DFT results

| Crystal | Space group | Theory | Remark | Net magnetic moment [μB/atom] |
|---|---|---|---|---|
| Bi$_{4}$Yb$_{3}$Zn$_{3}$ | I$\bar{4}$3d, no. 220 | DFT (r2SCAN) | - | 0.0 |
| Ti9V2Co2NiC11 | P4/mmm | DFT (r2SCAN) | the magnetic order is undecided | 0.2 |